{"compound": "CuAl7", "space_group": "P1", "system": "neutral C_i, 32-atom simulation cell", "method": "DFT-HSE06", "average DOS within approximately ±0.4 eV of the Fermi level [states/eV per atom]": 0.311}